Computed values

1. Pt-substitutional Mn in freestanding ML 1T-PtSe2: r2SCAN+rVV10 (remark: a lower bound, as the guest's own compounds aren't counted; not checked against measurements) E_f(q = 0), Pt-rich, μ_Mn = μ(α-Mn) -0.69 eV, E_f(q = 0), Se-rich, μ_Mn = μ(α-Mn) -1.75 eV
2. amorphous In-Ga-Zn oxide (In:Ga:Zn = 10:1:1), In atom (bonded to 6 O at 2.06 to 2.46 Å), defect-free, quenched sample 7: DFT-r2SCAN (remark: such values missed their lab check, which had only other elements; a learned potential made the glass) ¹¹⁵In quadrupolar coupling constant C_Q -295 MHz, quadrupole asymmetry parameter η 0.39
3. gas-phase DEA pathway of LaCl2(NiPr2) with LaCl2⁻ as the ionic fragment and NiPr2 as the neutral fragment: ωB97M-V//ωB97X-D3(BJ) (remark: not checked against measurements) 0 K thermochemical limit for the reaction 2.60 eV
4. w-AlN, substitutional C on the N site adjacent to substitutional Si on the Al site, charge 0, Cs symmetry, atom: the defect's Si, with 1 C and 3 N as neighbours: DFT-r2SCAN highest single-atom vibrational wavenumber with all other atoms frozen 588 cm⁻¹, second-highest vibrational wavenumber from the single-atom partial Hessian (all other atoms frozen) 512 cm⁻¹, lowest principal Einstein frequency of the atom with the rest of the lattice held fixed 505 cm⁻¹
5. non-crystalline In–Ga–Zn oxide with [In]:[Ga]:[Zn] = 1:4:1, O atom (bonded to 1 In and 2 Ga; 2.96 Å from the defect) at an O vacancy holding two H (charge +2; as one H on metal and a hydroxyl; the missing O was bonded to 3 Ga; nearest metals Ga at 1.5 Å, Zn at 2.9 Å, Ga at 3.0 Å, Ga at 3.0 Å and Ga at 3.0 Å): HSE06 on r2SCAN geometries (remark: such values missed their lab check; a learned potential made the glass; includes a lasting rearrangement of the glass) C_Q(¹⁷O) 3.59 MHz
6. the reaction Hf(N(CH3)2)Cp(NH)* → Hf(N(CH3)2)CpN* + H* on Hf/N-terminated HfN(100): optB88-vdW//rev-vdW-DF2 (remark: the same calculation in rev-vdW-DF2 missed its lab check; the barrier may be too low, as DFT didn't follow the whole path) activation energy (Ea) relative to the adsorbed reactant state 1.58 eV
7. Cu segregated to the coincidence interface between Rh(111) and Ti(0001), one solute atom per 1.00 nm², matched at 16:13 surface cells, rotated by 13.9°, Ti strained by 1.6% and 1.6%: DFT-PBEsol (remark: the same calculation in r2SCAN missed its lab check; an idealized interface, with no sites tried inside the Ti; a lower structure may exist; the conductor would break within itself first) solute-induced change in the work of separation per solute atom in the Rice-Wang model, solute on the Rh side after fracture (negative = embrittling) -0.22 eV
8. conversion of adsorbed N2O to adsorbed N2 plus adsorbed oxygen on Ir(111) covered beforehand by 1.9 hfac per nm², 1.61 nm² cell, hfac: hexafluoroacetylacetonate: harmonic transition-state theory on RPBE//rev-vdW-DF2 log10 of the reverse rate constant in s⁻¹ at 300 °C, per site at unit coverages -8.6, log10 of the reactive uptake coefficient at 300 °C, excluding site blocking by the layer -11.9
9. hydroxylated (-111) surface of monoclinic HfO2 (2.3 terminal OH/nm², 2.3 bridging OH/nm², 2.3 H2O/nm²), C atom (bonded to O and 2 C, and to O of the surface) of intact adsorbed hexafluoroacetylacetone (enol), coverage 0.76 per nm²: PBEsol ΔSCF on r2SCAN+rVV10 geometries (remark: its lab check passed, but had no case like this; at best metastable, as a reacted form is lower; a bond of the surface opens) C 1s core-level binding energy (CLBE, from the surface's pre-adsorption vacuum level, aligned to one measured peak) 293.33 eV
10. Si(100)-(2×1)-H phase with all dimers doubly occupied as H–Si–Si–H, band of the C-C stretch of CH3 bonded to C (mixed with the rock of CH3 bonded to C; bend of CH bonded to two C and Ru; the lower in wavenumber of 2 such; one mode per cell) at the reacting site after the step Si-H* + Ru(EtCp)(dmpd) → Si-Ru(EtCp)* + Hdmpd (dmpd = 2,4-dimethylpentadienyl), 1.2 nm² cell: DFT-PBEsol (remark: the product may have lower forms) vibrational frequency in the harmonic approximation 962 cm⁻¹
11. non-crystalline In–Ga–Zn oxide with [In]:[Ga]:[Zn] = 1:1:2, random atom, defect-free: r2SCAN ΔSCF (remark: not checked against measurements; a learned potential made the glass) ΔBE(O 1s) vs. the defect-free film's O mean, avg. of the 3 sites bonded to 1 Ga + 3 Zn -0.02 eV, site-averaged O 1s CLS in 2 In + 1 Ga + 1 Zn coordination (5 sites, site BE minus mean O BE in the defect-free film) -0.01 eV, ΔBE(O 1s) vs. the defect-free film's O mean, avg. of the 6 sites bonded to 2 In + 2 Zn -0.10 eV, ΔBE(O 1s) vs. the defect-free film's O mean, avg. of the 3 sites bonded to 3 In + 1 Zn -0.18 eV, site-averaged O 1s CLS in 1 In + 1 Ga + 2 Zn coordination (6 sites, site BE minus mean O BE in the defect-free film) 0.04 eV
12. α-cristobalite SiO2(101) slab with single (Q3) silanols at a coverage of 4.9 nm⁻², C atom (in a molecule with no bond to the surface; bonded to 3 H and C; C-C 1.51 Å; one of 3 alike) of intact adsorbed Zr(NEtMe)4, coverage 0.61 per nm²: r2SCAN ΔSCF on r2SCAN+rVV10 geometries (remark: not checked against measurements; at best metastable, as a reacted form is lower) C 1s binding energy shift vs. C bonded to 3 H and C in gas-phase TEMAZ -0.18 eV, initial-state part of the C 1s shift (relative to C bonded to 3 H and C in gaseous Zr(NEtMe)4) 0.57 eV, final-state (screening) part of the C 1s shift (relative to C bonded to 3 H and C in gaseous Zr(NEtMe)4) -0.75 eV
13. In-Zn-O in the amorphous phase (In:Zn at. ratio 1:2), defect-free, quenched sample 6: HSE06 ΔSCF on r2SCAN geometries (remark: such values missed their lab check; a learned potential made the glass) shift in the average binding-energy separation (O 1s minus In 3d) with respect to crystalline In2O3 -0.09 eV, shift in the average binding-energy separation (O 1s minus Zn 2p) with respect to crystalline ZnO -0.47 eV
14. Pt transport along the (10-12)/[1-210] symmetric tilt grain boundary in hexagonal close-packed Ru: DFT-PBEsol (remark: the same calculation in r2SCAN missed its lab check) excess energy of Pt on a substitutional site over the most favorable Pt configuration there 0.00 eV, relative energy of the substitutional Pt–vacancy pair on Ru sites, referenced to the most stable Pt state there 1.40 eV
15. clean Ge(001)-(2×1), reaction GeH3SiH3(g) → GeH2SiH3* + H* (dissociative adsorption) at the two atoms of one dimer (bare Ge and bare Ge), 2.56 nm² cell: r2SCAN+rVV10 (remark: not checked against measurements) E_ads of the unreacted molecule (negative = bound) -0.61 eV, energy of the product relative to the separated reactants -1.92 eV
16. second intermediate in the aqueous cleavage of the Si-H bond of SiH(SiH3)(OH)-H (a cluster model of silicon) by OH⁻, 3 further explicit waters, etchant at 1 mol/L, associative path; at this point: with the bond broken and a new group on the center: ωB97M-V/SMD//B3LYP-D4 q_IAO(central Si) 1.23 e, net atomic charge of the leaving H from IAO population analysis -0.50 e
17. zircon-type HfSiO4, substitutional La on the Hf site adjacent to substitutional La on the Hf site, charge 0, spin 1, about C1 symmetry, nucleus: Hf with 8 O at 2.03 to 2.30 Å, 2.09 Å from the atom with the most spin: DFT-HSE06 (remark: the defect's images may have set the spin's place; the isotropic part lacks core polarization) ¹⁷⁷Hf HFC principal value Aii (lowest in magnitude) -8.39 MHz, hafnium-177 hyperfine interaction tensor eigenvalue with the middle absolute value -8.84 MHz, largest-magnitude principal value of the ¹⁷⁷Hf hyperfine tensor -9.50 MHz
18. SiHI2* → SiI2* + H* on Si/Ti-terminated Ti5Si3(0001): RPBE//rev-vdW-DF2 (remark: the program warned about an electronic state) activation energy (Ea) relative to the adsorbed reactant state 0.47 eV
19. IrAl (Pm-3m), Ge diffusion by exchange with a vacancy, on Al's site, paired with a vacancy of Al: optB86b-vdW on r2SCAN geometries (remark: not checked against measurements; an upper bound; activation energies built on it missed their lab check) activation energy for migration in three dimensions 2.26 eV, maximum saddle-point energy of the dopant-moving jumps, with the lowest dopant–vacancy pair as zero 1.43 eV
20. amorphous In-Ga-Zn oxide (In:Ga:Zn = 2:1:1), O atom (bonded to 2 In, 1 Ga and 1 Zn; 2.72 Å from the defect) at an O vacancy with one H 2.6 Å away (charge -1; as H on metal; the missing O was bonded to 2 In and 2 Zn; the metals nearest to the vacant site are Zn at 1.6 Å, In at 1.9 Å, In at 2.1 Å, Zn at 2.5 Å and Zn at 3.5 Å): HSE06 on r2SCAN geometries (remark: such values missed their lab check; a learned potential made the glass; metals trap two of the electrons, and in HSE06 such forms are almost never as stable as charge +1) C_Q(¹⁷O) -3.11 MHz
21. N on O's site in amorphous In-Ga-Zn oxide (In:Ga:Zn = 2:2:1), at an O site originally bonded to Ga at 1.86 Å, Ga at 1.92 Å, In at 2.17 Å: DFT-HSE06 (remark: a learned potential made the glass; not checked against measurements, and a related check on crystals missed; a single hole may be bound too weakly; one site in one model) (0/+) CTL below the CBM 0.83 eV, (0/+) CTL above the VBM 1.64 eV
22. gaseous HtBu-amd, name: N,N'-di-tert-butylacetamidine: binary-encounter-Bethe (BEB) theory on G0W0 levels//ωB97X-D3(BJ) (remark: not checked against measurements) total electron impact ionisation cross-section at 10 eV 0.544 Å², total electron impact ionisation cross-section at 12 eV 1.36 Å², total electron impact ionisation cross-section at 15 eV 4.56 Å², total electron impact ionisation cross-section at 20 eV 12.2 Å², total electron impact ionisation cross-section at 30 eV 23.2 Å², total electron impact ionisation cross-section at 50 eV 32.2 Å²
23. Ta_i in amorphous Ru72B28, relaxed from the largest voids, mean over sites: DFT-r2SCAN (remark: a learned potential made the glass) Bader partial charge of tantalum at rest, not at the saddle point 1.51 e, volume assigned to tantalum at rest by Bader partitioning of the charge density 12.3 Å3, Ta magnetic moment at the energy minimum 0 Bohr magnetons, nearest-neighbour distance from Ta at its equilibrium position 2.42 Å
24. diamond (C), substitutional As dopant adjacent to H at an interstitial site, net spin 0 μB at charge +2 and 1 μB at charge +1: DFT-r2SCAN (remark: the pair isn't bound at some charges; such values missed their lab check) emission FWHM at 0 K for electron capture in charge state +2 0.95 eV